DFT results

Calculations on triclinic Pb2P2O7 (space group P-1) with r2SCAN yield a 45 component of the elastic stiffness tensor in Voigt notation of 1.0 GPa, a 46 component of the elastic stiffness tensor in Voigt notation of 5.0 GPa and a 56 component of the elastic stiffness tensor in Voigt notation of -0.1 GPa.
Calculations on tetragonal Hf2PtAl2 (space group P4/mbm) with r2SCAN yield an average Hf Bader charge of 1.27 e and an average Pt Bader charge of -3.47 e.